Computed values

Crystal & System & Method & Remark & Initial-state part of the Hf 4f7/2 shift (relative to Hf bonded to 4 N in gaseous Hf(NMe2)4) [eV] \\
\hline
pristine hexagonal La2O3(0001) & Hf atom (in C6H18HfN3; bonded to 3 N, and to 2 O of the surface) of the adsorbed product of the step Hf(NMe2)4 → Hf(NMe2)3* + NMe2*, adsorption density 0.83 nm⁻² & r2SCAN ΔSCF on r2SCAN+rVV10 geometries & not checked against measurements; the product may have lower forms; less sure for a transition metal in a compound & -0.11 \\